Simulation summary

Task: estimate the GGA-PBEsol result for RuAsSe [#14].
Answer: calculated E_gap 0.70 eV

Task: estimate the vdW-DF-cx result for the (010) surface of Sr2SiO4 [Fddd] (10.2 Å film).
Answer: electron affinity (EA) 1.92 eV